First-principles data

Within r2SCAN, F on O's site in amorphous InGaZnO4 of low density (5.24 g/cm³) (at an O site originally bonded to Ga at 1.83 Å, Zn at 1.98 Å, In at 2.05 Å) (remark: a learned potential made the glass; not checked against measurements; one site in one model; includes a lasting rearrangement of the glass) is found to have a trap depth Ec − Et (+1/-1) of -0.38 eV.